First-principles data

With Boltzmann transport at a constant relaxation time (r2SCAN's bands fitted to HSE06's, with spin-orbit coupling), we obtain for Cu2ZnSiTe2Se2 [C2, #5] (temperature: 600, bands: hse06, doping: 19) an n-type Seebeck coefficient S (10¹⁹ cm⁻³, 600 K, CRTA) of -272 μV/K, an electron inertial (conductivity) effective mass at 600 K for n = 10¹⁹ cm⁻³ of 0.23 m_0, an electron Fermi-surface complexity factor (carrier density 10¹⁹ cm⁻³, T = 600 K) of 2.3, a maximum n-type power factor at 600 K (τ = 10 fs) of 15.8 μW/(cm K²), a maximum n-type power factor along the best axis at 600 K (τ = 10 fs) of 17.8 μW/(cm K²) and a peak σS² along the most favorable axis relative to σS² along the least favorable axis at equal n-type doping (600 K) of 1.5. With Boltzmann transport at a constant relaxation time (r2SCAN's bands fitted to HSE06's, with spin-orbit coupling), we obtain for Ga4SnSb2Te [I-42m] (temperature: 600, bands: hse06, doping: 19) an n-type Seebeck coefficient S (10¹⁹ cm⁻³, 600 K, CRTA) of -232 μV/K, an electron inertial (conductivity) effective mass at 600 K for n = 10¹⁹ cm⁻³ of 0.12 m_0, an electron Fermi-surface complexity factor (carrier density 10¹⁹ cm⁻³, T = 600 K) of 3.7, a maximum n-type power factor at 600 K (τ = 10 fs) of 35.9 μW/(cm K²), a maximum n-type power factor along the best axis at 600 K (τ = 10 fs) of 36.3 μW/(cm K²) and a peak σS² along the most favorable axis relative to σS² along the least favorable axis at equal n-type doping (600 K) of 1.0.